## MgP2 (301) in I4122
r2SCAN results
E_surf: 0.85 J m-2

## Ta5ScC5 in C2/m
r2SCAN, intrinsic part, bands filled at 300 K results
SHC for spin along the spin-current direction (r2SCAN): 273 ħ/e S/cm
spin Hall conductivity (r2SCAN): -558 ħ/e S/cm